Compound & Space group & Case & Theory & Remark & Vacuum work function [eV] \\
\hline
NiS2 (nickel sulfide) & - & thin (100)-oriented layer, about 9 Å thick, with tellurium in place of the outermost sulfur & HISS & - & 4.69 \\
VAu intermetallic & P21/m, no. 11 & (010) face, thickness t = 8.2 Å & HSE06 & - & 4.11 \\
RhPd5 & P4/mmm & (101) surface, 10.6 Å film & AM05 & - & 4.74 \\
La5IrGa2 intermetallic & Pbam, no. 55 & (100) face, thickness t = 7.9 Å & HSE12s & - & 2.50 \\
TiNi2 & P63/mmc & (10-10) surface, 8.1 Å film & r2SCAN+rVV10 & - & 4.26 \\
IrRh2NiAl4 intermetallic & R-3m, no. 166 & (10-10) face, thickness t = 3.6 Å & HSE06 & - & 4.48 \\
Co2Ge (cobalt germanide) & Pnma, no. 62 & (100) face, thickness t = 7.4 Å & HISS & doubtful & 4.46 \\
TiNbGe (titanium niobium germanide) & P4/nmm, no. 129 & (101) face, thickness t = 9.7 Å & PBEsol & - & 3.33 \\
Ni3GeSi2 & - & (001) film, about 8 Å thick ({101} on the underlying tetragonal axes), with Pt for the outermost Ni & r2SCAN & - & 4.98 \\
Hf5In intermetallic & P-62m, no. 189 & (10-10) face, thickness t = 18.8 Å & r2SCAN & - & 3.18 \\
Ti5Ru3 intermetallic & - & thin (110)-oriented layer, roughly 9 angstroms thick & SOGGA & - & 4.34 \\
TiRhCu intermetallic & I4mm, no. 107 & (110) face, thickness t = 6.7 Å & vdW-DF3-opt2 & - & 4.78 \\